Calculated properties

We ran r2SCAN+rVV10 on Cs2Li2SiSe4 (P-1) and found that its energy above the hull (EAH) is 0.0 meV/atom, its crystal binding energy relative to isolated atoms is 3.54 eV/atom and its crystallographic density D_x is 3.93 g/cm^3.